Calculated properties

When a (010) surface slab of Sc3In2Se6 (thickness t ≈ 12 Å (ordered-cell indices), Ga substitution at the outermost In sites) is calculated with GGA-PBEsol, the average nearest-neighbour interatomic distance is 2.645 Å, the geometric thickness (center to center of the outermost atoms) is 9.786 Å and the nearest-neighbour separation between a substitutional atom and the host film is 2.922 Å.